compound	case	theory	remark	result
clean Pt(111)	reaction [C4H7O]* + Ru(tmm)(CO)3 → [C4H7O]Ru(tmm)(CO)2* + CO (Ru(tmm)(CO)3 = tricarbonyl(trimethylenemethane)ruthenium) at a full inhibitor layer of butanal (bound by butanal → C4H7O* + ½ H2; 5.4 per nm²), surface cell area 1.67 nm², p = 10 Pa	transition-state theory on r²SCAN+rVV10	not checked against measurements; from a constrained structure, not a true saddle; the final products' energy is unknown; the reference layer relaxed to a lower form; with estimated vibrations	log10 of the net turnover frequency in s⁻¹ at 150 °C, neglecting competing reactions -47.4; log10 of the net turnover frequency in s⁻¹ at 250 °C, neglecting competing reactions -38.7; log10 of the net turnover frequency in s⁻¹ at 350 °C, neglecting competing reactions -32.8
bare Ru(10-10)	reaction Ru(EtCp)2 → Ru(EtCp)* + EtCp* (Ru(EtCp)2 = bis(ethylcyclopentadienyl)ruthenium) at a full inhibitor layer of aniline (bound by aniline → C6H6N* + ½ H2; 3.3 per nm²), 0.92 nm² cell, gas at 10 Pa	transition-state theory on rev-vdW-DF2//r²SCAN+rVV10	not checked against measurements; crowded by its periodic images; from a constrained structure, not a true saddle; its electronic state is in doubt; r2SCAN+rVV10's magnetism here may be an artefact; the final products' energy is unknown; the inhibitors move aside, over an unknown barrier; with estimated vibrations	log10 of the net turnover frequency in s⁻¹ at 150 °C, neglecting competing reactions -56.0; log10 of the net turnover frequency in s⁻¹ at 250 °C, neglecting competing reactions -45.5; log10 of the net turnover frequency in s⁻¹ at 350 °C, neglecting competing reactions -38.3
amorphous Si3N4 with 4.3 NH2 and 4.3 NH per nm², carrying the product of N-H* + CoCp2 → N-Co(C5H5)* + CpH	reaction Co(C5H5)* + H2 → CoH(C5H5)* + H* (with that H on an atom that held the fragment), 1.16 nm² cell, gas at 10 Pa	transition-state theory on optB88-vdW//r²SCAN+rVV10	not checked against measurements; a bond of the adsorbed molecule is much longer than in the gas; includes a rearrangement of the surface; its edge-sharing tetrahedra may be unusually reactive; one patch of a glass that a learned potential made; the precursor's own reaction is doubtful; the product can fall back, so it assumes a further step that takes 1 s; the reference surface relaxed to a lower form; the slab has a lower form	log10 of the net turnover frequency in s⁻¹ at 150 °C, neglecting competing reactions -6.9; log10 of the net turnover frequency in s⁻¹ at 250 °C, neglecting competing reactions -7.6; log10 of the net turnover frequency in s⁻¹ at 350 °C, neglecting competing reactions -8.1; log10 of the net turnover frequency in s⁻¹ at 450 °C, neglecting competing reactions -8.5
amorphous HfO2 with 6.7 OH per nm²	reaction O-H* + HfCp2Me2 → O-Hf(C5H5)2Me* + CH4 (HfCp2Me2 = bis(cyclopentadienyl)dimethylhafnium) at a full inhibitor layer of butanethiol (bound by BuSH + OH* → C4H9S* + H2O; 3.3 per nm²), less one molecule per cell,, 1.19 nm² cell, gas at 10 Pa	transition-state theory on r²SCAN+rVV10	not checked against measurements; from a constrained structure, not a true saddle; one patch of a glass that a learned potential made; the top may be a constrained point on the way into the layer; with estimated vibrations	log10 of the net turnover frequency in s⁻¹ at 150 °C, neglecting competing reactions 1.3; log10 of the net turnover frequency in s⁻¹ at 250 °C, neglecting competing reactions 0.6; log10 of the net turnover frequency in s⁻¹ at 350 °C, neglecting competing reactions 0.1
amorphous SiO2 with 4.1 OH per nm²	reaction O-[C3H9Si]* + Co(iPr-amd)2 → O-Co(iPr-amd)* + [C3H9Si]iPr-amd (Co(iPr-amd)2 = bis(N,N'-diisopropylacetamidinato)cobalt) at a full inhibitor layer of (dimethylamino)trimethylsilane (bound by SiMe3(NMe2) + H* → SiC3H9* + C2H7N; 2.8 per nm²), less one molecule per cell,, 1.45 nm² cell, gas at 10 Pa	transition-state theory on rev-vdW-DF2//r²SCAN+rVV10	not checked against measurements; a higher saddle may lie on the way; an unconfirmed saddle; one patch of a glass that a learned potential made; the separated products may be too high; the slab has a lower form; with estimated vibrations	log10 of the net turnover frequency in s⁻¹ at 150 °C, neglecting competing reactions -39.8; log10 of the net turnover frequency in s⁻¹ at 250 °C, neglecting competing reactions -33.2; log10 of the net turnover frequency in s⁻¹ at 350 °C, neglecting competing reactions -28.6
OH-terminated a-MoO3 (4.1 OH/nm²) as a model for molybdenum native oxide	reaction C2H3O2* + H2O → AcOH + OH* at a full inhibitor layer of acetic acid (bound by AcOH + OH* → C2H3O2* + H2O; 4.1 per nm²), surface cell area 1.46 nm², p = 10 Pa	transition-state theory on HSE06-D3(BJ)//r²SCAN+rVV10	r2SCAN+rVV10 missed its lab check on layers' densities and losses; an upper limit; from a constrained structure, not a true saddle; one patch of a glass that a learned potential made; the loss may only thin the layer; with estimated vibrations	log10 of the net turnover frequency in s⁻¹ at 150 °C, neglecting competing reactions 0.1; log10 of the net turnover frequency in s⁻¹ at 250 °C, neglecting competing reactions 0.7; log10 of the net turnover frequency in s⁻¹ at 350 °C, neglecting competing reactions 1.1; log10 of the net turnover frequency in s⁻¹ at 450 °C, neglecting competing reactions 1.5
clean W(110)	reaction Mo(MeCp)(CO)2(NO) → Mo(MeCp)(CO)2(NO)* (between the inhibitors; Mo(MeCp)(CO)2(NO) = dicarbonyl(methylcyclopentadienyl)(nitrosyl)molybdenum) at a full inhibitor layer of butanethiol (bound by BuSH → C4H9S* + ½ H2; 6.1 per nm²), less one molecule per cell,, surface cell area 1.48 nm², p = 10 Pa	transition-state theory on r²SCAN+rVV10	not checked against measurements; from a constrained structure, not a true saddle; the reference layer relaxed to a lower form; the top may be a constrained point on the way into the layer; with estimated vibrations	log10 of the net turnover frequency in s⁻¹ at 150 °C, neglecting competing reactions -10.7; log10 of the net turnover frequency in s⁻¹ at 250 °C, neglecting competing reactions -9.1; log10 of the net turnover frequency in s⁻¹ at 350 °C, neglecting competing reactions -7.9
bare TiN(100) surface	reaction [C6H13S]* + Mo(CO)6 → [C6H13S]Mo(CO)5* + CO at a full inhibitor layer of hexanethiol (bound by HexSH → C6H13S* + ½ H2; 5.6 per nm²), surface cell area 1.78 nm², p = 10 Pa	transition-state theory on rev-vdW-DF2//r²SCAN+rVV10	not checked against measurements; from a constrained structure, not a true saddle; its electronic state is in doubt; the final products' energy is unknown; with estimated vibrations	log10 of the net turnover frequency in s⁻¹ at 150 °C, neglecting competing reactions -72.7; log10 of the net turnover frequency in s⁻¹ at 250 °C, neglecting competing reactions -59.2; log10 of the net turnover frequency in s⁻¹ at 350 °C, neglecting competing reactions -49.9
clean C54-TiSi2(001)	reaction C4H9S* → C4H9* + S* at a full inhibitor layer of butanethiol (bound by BuSH → C4H9S* + H*; 5.1 per nm²), simulation cell cross-section 1.57 nm²	transition-state theory on rev-vdW-DF2//r²SCAN+rVV10	r2SCAN+rVV10 missed its lab check on layers' densities and losses; the loss may only thin the layer; the product can fall back, so it assumes a further step that takes 1 s; the products may lie far above their lowest places; the slab has a lower form; with estimated vibrations	log10 of the net turnover frequency in s⁻¹ at 150 °C, neglecting competing reactions -5.4; log10 of the net turnover frequency in s⁻¹ at 250 °C, neglecting competing reactions -4.3; log10 of the net turnover frequency in s⁻¹ at 350 °C, neglecting competing reactions -3.6; log10 of the net turnover frequency in s⁻¹ at 450 °C, neglecting competing reactions -3.1
non-crystalline Al2O3 with 7.2 surface OH groups per square nanometer	reaction O-H* + WOCl4 → O-WOCl3* + HCl at a full inhibitor layer of aniline (bound by aniline + OH* → C6H6N* + H2O; 4.5 per nm²), less one molecule per cell,, surface cell area 1.11 nm², p = 10 Pa	transition-state theory on optB88-vdW//r²SCAN+rVV10	not checked against measurements; from a constrained structure, not a true saddle; one patch of a glass that a learned potential made; the slab has a lower form; the true top may be higher; with estimated vibrations	log10 of the net turnover frequency in s⁻¹ at 250 °C, neglecting competing reactions -12.3; log10 of the net turnover frequency in s⁻¹ at 400 °C, neglecting competing reactions -9.7; log10 of the net turnover frequency in s⁻¹ at 550 °C, neglecting competing reactions -8.0
clean Cu(111)	reaction Ru(acac)2(CO)2 → Ru(acac)(CO)2* + acac* (Ru(acac)2(CO)2 = bis(acetylacetonato)dicarbonylruthenium), surface cell area 1.48 nm², p = 10 Pa	transition-state theory on r²SCAN+rVV10	this method missed its lab check on sticking probabilities; a higher saddle may lie on the way; the adsorbed molecule has a nearly broken bond; the product can fall back, so it assumes a further step that takes 1 s	log10 of the net turnover frequency in s⁻¹ at 150 °C, neglecting competing reactions 3.2; log10 of the net turnover frequency in s⁻¹ at 250 °C, neglecting competing reactions 2.7; log10 of the net turnover frequency in s⁻¹ at 350 °C, neglecting competing reactions 2.3; log10 of the net turnover frequency in s⁻¹ at 450 °C, neglecting competing reactions 0.8
clean Mo(110)	reaction Mo(CO)6 → Mo(CO)5* + CO* at a full inhibitor layer of hexanethiol (bound by HexSH → C6H13S* + ½ H2; 5.9 per nm²), surface cell area 1.54 nm², p = 10 Pa	transition-state theory on rev-vdW-DF2//r²SCAN+rVV10	not checked against measurements; a structure isn't fully relaxed; from a constrained structure, not a true saddle; the final products' energy is unknown; the inhibitors move aside, over an unknown barrier; the top may be a constrained point on the way into the layer; with estimated vibrations	log10 of the net turnover frequency in s⁻¹ at 150 °C, neglecting competing reactions -61.7; log10 of the net turnover frequency in s⁻¹ at 250 °C, neglecting competing reactions -50.0; log10 of the net turnover frequency in s⁻¹ at 350 °C, neglecting competing reactions -42.0
OH-covered wurtzite CoO(0001) (5.7 bridging OH/nm²) as a model for the native oxide on Co	reaction MoCl5 → MoCl4* + Cl* at a full inhibitor layer of butylphosphonic acid (bound by BuPO3H2 → PC4H10O3* + H*; 2.8 per nm²), surface cell area 1.40 nm², p = 10 Pa	transition-state theory on r²SCAN+rVV10	not checked against measurements; a product has no bond to the surface, and might desorb; from a constrained structure, not a true saddle; other bonds change too; the product can fall back, so it assumes a further step that takes 1 s; with estimated vibrations	log10 of the net turnover frequency in s⁻¹ at 250 °C, neglecting competing reactions 1.1; log10 of the net turnover frequency in s⁻¹ at 400 °C, neglecting competing reactions 0.9; log10 of the net turnover frequency in s⁻¹ at 550 °C, neglecting competing reactions -0.9
amorphous WO3 with 4.1 OH per nm² (a model of tungsten's native oxide), carrying the product of O-H* + Mo(MeCp)(CO)2(NO) → O-Mo(CO)2(NO)* + MeCpH	reaction Mo(CO)2(NO)* + H2 → MoH(CO)2(NO)* + H* (with that H on an atom that held the fragment), 1.46 nm² cell, gas at 10 Pa	transition-state theory on rev-vdW-DF2//r²SCAN+rVV10	not checked against measurements; a lower path may exist; includes a rearrangement of the surface; one patch of a glass that a learned potential made; the path was followed in a higher electronic state; the precursor's own reaction is doubtful; the product can fall back, so it assumes a further step that takes 1 s; with estimated vibrations	log10 of the net turnover frequency in s⁻¹ at 150 °C, neglecting competing reactions -19.8; log10 of the net turnover frequency in s⁻¹ at 250 °C, neglecting competing reactions -17.7; log10 of the net turnover frequency in s⁻¹ at 350 °C, neglecting competing reactions -16.3; log10 of the net turnover frequency in s⁻¹ at 450 °C, neglecting competing reactions -15.3